Calculated properties

When aqueous [Sn(C6H4O7)(H2O)]²⁻ (distorted seesaw, singlet, ligand bound by 1 alcohol O and 2 carboxyl O; ligand, in any protonation state: citrate) is calculated with ωB97M-V/SMD//B3LYP-D4 with no outer waters, the IAO partial charge of Sn is 1.08 e, the summed intrinsic-atomic-orbital charge over the citrate ligand is -3.09 e, the net charge of the inner-sphere water molecule in the intrinsic atomic orbital basis is 0.01 e and the intrinsic atomic orbital (IAO) charge of the most positive hydrogen is 0.407 e.